With DFT-r2SCAN, we obtain for yttrium orthoaluminate perovskite a strain ε at the optimal simple lattice match with Si(001) of 4.4 %.